Calculated properties

- 4H-SiC (P63mc), H on C's site, on the 2a site with 4 Si neighbours at a mean 1.89 Å: DD-RSH-CAM distance from the H atom to its nearest neighbour, Si (charge -1) 1.61 Å, displacement of the H atom from the lattice site (charge -1) 0.87 Å
- Si2ON2 (Cmc21), point defect H_O: DFT-HSE06 (remark: this charge state isn't settled) distance from the H atom to its nearest neighbour, Si (charge -2) 1.57 Å, displacement of the H atom from the lattice site (charge -2) 1.51 Å
- beta-Si3N4, point defect H_N, 2c Wyckoff site, 3 Si neighbors, mean distance 1.73 Å: DFT-r2SCAN distance from the H atom to its nearest neighbour, Si (charge +2) 1.75 Å, displacement of the H atom from the lattice site (charge +2) 0.31 Å, distance from the H atom to its nearest neighbour, Si (charge 0) 1.42 Å, displacement of the H atom from the lattice site (charge 0) 0.71 Å, distance from the H atom to its nearest neighbour, Si (charge -2) 1.58 Å, displacement of the H atom from the lattice site (charge -2) 1.26 Å
- Si, point defect H_i: DFT-HSE06 distance from the H atom to its nearest neighbour, Si (charge +1) 1.58 Å, distance from the H atom to its nearest neighbour, Si (charge -1) 1.71 Å
- HfSiO4 (I41/amd), H on O's site: DD-RSH-CAM distance from the H atom to its nearest neighbour, Si (charge +1) 1.53 Å, displacement of the H atom from the lattice site (charge +1) 0.25 Å, distance from the H atom to its nearest neighbour, Hf (charge -1) 1.93 Å, displacement of the H atom from the lattice site (charge -1) 1.10 Å
- GeSi3 (P-4m2), point defect H_Ge, chemically ordered alloy: DFT-HSE06 distance from the H atom to its nearest neighbour, Si (charge -1) 1.49 Å, displacement of the H atom from the lattice site (charge -1) 1.07 Å